Calculated properties

Nb2O5 [Pmmn], (010) surface, 19.3 Å film; PW91; CBM depth below vacuum: 4.91 eV [lab value: Nb2O5 (phase not stated): electron affinity = 4.25 eV (from conduction band minimum versus vacuum)]